formula	symmetry	functional	V/N [Å³/atom]
Co5CdIn10	P2/m	DFT (r2SCAN)	19.8